Computed values

At the rev-vdW-DF2 level, N adatom on free-standing monolayer GaSe (remark: the same atoms are lower as another defect; not checked against measurements) shows a formation enthalpy of the neutral defect with respect to N₂(g) of 3.46 eV.
At the rev-vdW-DF2 level, Cl/2H-MoS₂ (adatom on a free-standing monolayer, ε_xx = ε_yy = +4%) (remark: not checked against measurements) shows a formation enthalpy of the neutral defect with respect to Cl₂(g) of 0.40 eV.
At the rev-vdW-DF2 level, freestanding monolayer 2H-WSe₂ with NH₃ at the Se site (remark: the same atoms are lower as another defect; a lower bound, as the guest's own compounds aren't counted; not checked against measurements) shows a formation energy of the neutral defect under W-rich conditions, with N from N₂ gas and H from H₂ gas of 0.97 eV and a formation energy of the neutral defect under Se-rich conditions, with N from N₂ gas and H from H₂ gas of 1.71 eV.
At the r2SCAN+rVV10 level, CH₂ on the nitrogen site in freestanding monolayer h-BN (remark: the same atoms are lower as another defect; not checked against measurements) shows a formation energy when neutral (from graphite, H2 gas and N2 gas) of 4.90 eV.
According to rev-vdW-DF2, substitutional Al on the Se site in freestanding InSe monolayer (remark: a lower bound, as the guest's own compounds aren't counted; not checked against measurements) has an E_form of the neutral defect, In-rich, Al reference: fcc bulk of 2.04 eV and an E_form of the neutral defect, Se-rich, Al reference: fcc bulk of 2.93 eV.
According to rev-vdW-DF2, palladium adatom on free-standing single-layer 1T-PtS₂ (remark: not checked against measurements) has a formation energy of the neutral defect relative to bulk fcc Pd of 1.57 eV.
According to r2SCAN+rVV10, Ca on W's site in free-standing monolayer 2H-WS2 (remark: a lower bound, as the guest's own compounds aren't counted; not checked against measurements) has an E_form of the neutral defect, W-rich, Ca reference: fcc bulk of 2.61 eV and an E_form of the neutral defect, S-rich, Ca reference: fcc bulk of 0.06 eV.
At the HSE06 level, an adatom of Br on free-standing monolayer 2H-MoTe2 (remark: not checked against measurements) shows an E_form of the neutral state, Br-rich limit (μ_Br = bulk Br) of 0.33 eV.
According to HSE06, substitutional Al on the Sn site in freestanding SnO monolayer (remark: not checked against measurements) has an E_f(q=0) relative to fcc Al and α-Sn of -1.49 eV.